r²SCAN+rVV10 predicts that Cl$_6$PtW in Pmmm, no. 47 has a largest atomic moment of 0.94 μB, a magnetisation of 0.00 T and a lead of parallel spins over the best other order of -111 meV per magnetic atom.